Calculated properties

## TiW (010) surface (space group Cmmm, No. 65)
the study of adsorption in HSE06 (starting from r²SCAN's structures) results
HSE06 adsorption energy of CO: -2.853 eV

## RhPdSn (space group Pnma), (100) surface
the study of adsorption in HSE06 (starting from r²SCAN's structures) results
HSE06 adsorption energy of CO: -1.771 eV

## Ti₃Sn₇O₂₀ (010) surface (space group Cmmm, No. 65)
the study of adsorption in HSE06 (starting from r²SCAN's structures) results
HSE06 adsorption energy of CO: -0.36 eV

## TiNb₃O₆ (10-11) surface (space group R-3, No. 148)
the study of adsorption in HSE06 (starting from r²SCAN's structures) results
HSE06 adsorption energy of CO: -0.51 eV
HSE06 adsorption energy of H₂O: -1.08 eV
ΔE_ad(CO) − ΔE_ad(H₂O) from hybrid DFT (HSE06): 0.57 eV

## KPaO3 (space group Pm-3m), (100) surface
the study of adsorption in HSE06 (starting from r²SCAN's structures) results
HSE06 adsorption energy of CO: -0.27 eV

## 4H-SiC (11-20) surface
the study of adsorption in HSE06 (starting from r²SCAN's structures) results
HSE06 adsorption energy of CO: -1.12 eV

## Li3GdBr6 (space group C2), (10-1) surface
the study of adsorption in HSE06 (starting from r²SCAN+rVV10's structures) results
HSE06 adsorption energy of CO: -0.264 eV

## Na₂MgBr₄ (201) surface (space group Cmmm, No. 65)
the study of adsorption in HSE06 (starting from r²SCAN+rVV10's structures) results
HSE06 adsorption energy of CO: -0.23 eV